With r²SCAN, we obtain for CdPbSeTe (P4/nmm, tetragonal) a computed Eg (direct) of 1.303 eV.
Calculations on C8H12S4 (P-1, triclinic) with rVV10 yield a computed Eg (direct) of 1.386 eV.
Measurements on Cu2ZnSiSe4 (wurtz-stannite, Pmn21) at ambient pressure find a smallest direct gap of 2.35 eV (300 K). With HSE, we obtain for Cu2ZnSiSe4 (Pmn21) (at 0.5 GPa) a computed Eg (direct) of 1.742 eV and a median energy of optical transitions of 6.111 eV.
Calculations on C12Cl8AuN5O3 (C2, monoclinic) with r2SCAN+D3(BJ) yield a computed Eg (direct) of 1.137 eV.
Calculations on Be2Si2PAs3 (C2, monoclinic) with HSE yield a computed Eg (direct) of 1.685 eV and a median energy of optical transitions of 5.594 eV.
When unstrained Sr2Nb2O7 (layered perovskite, Cmc21) is measured, the band gap is 3.9 eV. Calculations on layered perovskite strontium pyroniobate (Cmc21, orthorhombic) (-4.5% (001) biaxial strain, out-of-plane dimension fixed) with HSE yield a computed Eg (direct) of 4.569 eV.
Calculations on CaPb4Te2Se3 (Cm, monoclinic) with GGA-PBEsol yield a computed Eg (direct) of 0.915 eV.
Calculations on HfTiZr2Se8 (C2) with HSE06+D3(BJ) yield a computed Eg (direct) of 0.955 eV.
With HSE, we obtain for TlYbS2 (P63/mmc, hexagonal) (remark: 4f levels left out) a computed Eg (direct) of 3.035 eV, a VRH shear modulus G of 27.89 GPa, a VRH Young's modulus of 70.62 GPa, a stiffness matrix element C11 of 91.96 GPa, a stiffness matrix element C12 of 29.66 GPa and a stiffness matrix element C13 of 28.75 GPa.
With mBJ, we obtain for Mg2Cd3ZnS6 (P2/m, monoclinic) a computed Eg (direct) of 2.200 eV.
With M06-SX, we obtain for rhombohedral antimony tritelluride (R-3m, rhombohedral) (applied [11-20]–[1-100] shear of +2.4%) a computed Eg (direct) of 0.470 eV.
Calculations on perovskite potassium trifluorozincate (+2.4% (110) biaxial strain, out-of-plane dimension fixed) with HSE06@PBE yield a computed Eg (direct) of 7.386 eV.